{"compound": "orthorhombic Cu3Se2", "space_group": "Imma", "system": "(211) face", "method": "DFT (r2SCAN)", "surface energy γ [J m-2]": 0.44}
{"compound": "Sc8Ti13C19", "space_group": "P3", "method": "DFT (r2SCAN)", "E_form [eV per atom]": -0.77}